Computed values

Ni2Mn3Cr(PO4)6 [P1] was studied in r2SCAN+U, where its phosphorus 3p occupation number per atom equals 1.0, its normalized first moment of the occupied P 3p projected density of states about the VBM equals -6.18 eV, its oxygen 2p occupation number per atom equals 5.0 and its normalized first moment of the occupied O 2p projected density of states about the VBM equals -4.02 eV.
Within DFT-r2SCAN, Mg<sub>2</sub>NiGe [P6<sub>3</sub>/mmc, #194] is found to have a shortest Ni–Ge distance of 2.41 Å and a shortest Mg–Ni distance of 2.79 Å.